formula & system & theory & remark & homogeneous-switching coercive field from the path's steepest slope, forward [MV/cm] & E$_{c}$ (intrinsic, max. path slope, backward) [MV/cm] \\
\hline
lutetium-doped ZrO$_{2}$ in the polar Pca2_1 phase, Lu on 6.25% of cation sites with compensating V_O on 1.56% of O sites & (001) film at -2% biaxial strain, one quasi-random Zr30Lu2O63 cell, uniform polarization reversal with the polar and spacer layers swapping roles & r²SCAN+rVV10 & this method missed its lab check; real films switch at far lower fields & 8.5 & 6.6 \\
polar orthorhombic (Pca21) Hf0.75Zr0.25O2 with Ti on 3.12% of the cation sites & stress-free, one quasi-random Hf23Zr8TiO64 cell, uniform polarization reversal with the polar and spacer layers swapping roles & LDA & the same calculation in r2SCAN+rVV10 missed its lab check; another path to the same state is lower; real films switch at far lower fields & 20.2 & 20.5 \\
lanthanum-doped ZrO$_{2}$ in the polar Pca2_1 phase, La on 6.25% of cation sites with compensating V_O on 1.56% of O sites & (001) film at 0% biaxial strain, one quasi-random Zr30La2O63 cell, uniform polarization reversal with oxygen crossing the cation planes, through Pbcm & PBEsol & the same calculation in r2SCAN+rVV10 missed its lab check; real films switch at far lower fields & 14.9 & 14.5 \\
wurtzite GaN alloyed with Ca and Nb at 16.7% and 8.33% of the cation sites, respectively & stress-free, one quasi-random Ga36Ca8Nb4N48 cell, uniform polarization reversal through the layered hexagonal structure & PBEsol & the same calculation in r2SCAN+rVV10 missed its lab check; real films switch at far lower fields & 30.1 & 27.6 \\
polar orthorhombic ZrO$_{2}$ with Ti substituting for 12.5% of the cations & (111) film at +2% biaxial strain, one quasi-random Zr28Ti4O64 cell, uniform polarization reversal with oxygen crossing the cation planes, through Pbcm & LDA & the same calculation in r2SCAN+rVV10 missed its lab check; the polar phase is strongly distorted; real films switch at far lower fields & 12.8 & 14.4 \\
polar orthorhombic (Pca21) HfO2 with Y on 6.25% of the cation sites and H on 3.12% of the anion sites & stress-free, one quasi-random Hf30Y2O62H2 cell, uniform polarization reversal through the tetragonal structure & LDA & the same calculation in r2SCAN+rVV10 missed its lab check; real films switch at far lower fields & 15.1 & 14.3 \\
wurtzite Al0.75Sc0.25N with Zn on 8.33% of the cation sites and Hf on 8.33% of the cation sites & stress-free, one quasi-random Al28Sc12Hf4Zn4N48 cell, uniform polarization reversal through the layered hexagonal structure & PBEsol & the same calculation in r2SCAN+rVV10 missed its lab check; real films switch at far lower fields & 8.0 & 7.6 \\
wurtzite AlN alloyed with Zn and Si at 16.7% and 16.7% of the cation sites, respectively & (0001) film at -1% biaxial strain, one quasi-random Al32Zn8Si8N48 cell, uniform polarization reversal through the layered hexagonal structure & r2SCAN & the same calculation in r2SCAN+rVV10 missed its lab check; real films switch at far lower fields & 48.1 & 49.1 \\
wurtzite AlN with Mg on 8.33% of the cation sites and Si on 8.33% of the cation sites & (0001) film at -2% biaxial strain, one quasi-random Al40Mg4Si4N48 cell, uniform polarization reversal through the layered hexagonal structure & LDA & the same calculation in r2SCAN+rVV10 missed its lab check; real films switch at far lower fields & 45.5 & 45.5 \\
Hf$_{0.5}$Zr$_{0.5}$O$_{2}$ (polar orthorhombic, No. 29) doped with La and P on 3.12% and 3.12% of the cation sites respectively & stress-free, one quasi-random Hf15Zr15LaPO64 cell, uniform polarization reversal with the polar and spacer layers swapping roles & r²SCAN+rVV10 & this method missed its lab check; real films switch at far lower fields & 12.3 & 7.0 \\
ZrO$_{2}$ (polar orthorhombic, No. 29) doped with Ba and W on 6.25% and 6.25% of the cation sites respectively & stress-free, one quasi-random Zr28Ba2W2O64 cell, uniform polarization reversal through the tetragonal structure & PBEsol & the same calculation in r2SCAN+rVV10 missed its lab check; probably an upper bound; the tetragonal structure is distorted; real films switch at far lower fields & 8.8 & 9.3 \\
HfO$_{2}$ (polar orthorhombic, No. 29) doped with Si and Ti on 6.25% and 6.25% of the cation sites respectively & stress-free, one quasi-random Hf28Si2Ti2O64 cell, uniform polarization reversal through the tetragonal structure & PBEsol & the same calculation in r2SCAN+rVV10 missed its lab check; the polar phase is strongly distorted; the tetragonal structure is distorted; real films switch at far lower fields & 13.6 & 9.8 \\
polar orthorhombic (Pca21) HfO2 with Mg on 6.25% of the cation sites and Ta on 12.5% of the cation sites & stress-free, one quasi-random Hf26Ta4Mg2O64 cell, uniform polarization reversal through the tetragonal structure & r²SCAN+rVV10 & this method missed its lab check; the tetragonal structure is distorted; real films switch at far lower fields & 14.7 & 15.2 \\